DFT results

compound	space group	method	formation energy [eV per atom]
C1 Hf4 N1	Cmmm, orthorhombic	DFT (PBEsol)	-1.01
InAl2NAs2	Cm	DFT (PBEsol)	-0.38
C1 Cu1 N1 Se1	P6_3mc, hexagonal	PET-OMat-S (machine-learned potential)	0.20
Hf1 La1 O6 Sr2	C2/m, monoclinic	hybrid DFT (HSE06)	-2.94
Bi1 Cs2 La1 S4	P2/m, monoclinic	PBEsol+D3(BJ)	-1.50
KCuAgBiCl6	R3	DFT (PBEsol)	-1.00
Ga1 Pt5	C2/m, monoclinic	DFT (PBEsol)	-0.26
BiIn3Se6	Pm	rVV10	-0.44